First-principles data

According to r2SCAN meta-GGA, Bi segregant at the Σ11 (332)[1$\bar{1}$0] STGB in fcc Cu (Cu substitutional site, 3.6 Å off the boundary plane, 1 solute/1.20 nm²) (remark: this method missed its lab check) has a segregation energy relative to a substitutional site in bulk Cu (negative = favorable segregation) of -0.61 eV.